Computed values

When the aqueous cleavage of the Si-H bond of Si(OH)-H on an edge of a ten-atom cage cut from silicon and capped with H, as on a (100) face (a cluster model of silicon) by HF with H3O⁺ (3 further explicit waters, etchant at 1 mol/L, its parts already together, associative path) is calculated with ωB97M-V/SMD//B3LYP-D4 (remark: this method missed its lab check), the G(reactant complex) − G(separated reactants) at 25 °C is 19.4 kJ/mol, the G_rel of the Si–F bond-forming, H-transfer transition state TS1 (25 °C, zero at separated reactants) is 35.2 kJ/mol, the free energy ΔG of the reaction intermediate referenced to infinitely separated reactants (adduct, 25 °C) is 34.5 kJ/mol, the ΔG‡ of TS2 measured from the separated reactants at 25 °C (Si–H scission and 2 H transfers) is 73.0 kJ/mol and the Gibbs free energy change from the separated reactants to the product complex at 25 °C is -71.9 kJ/mol.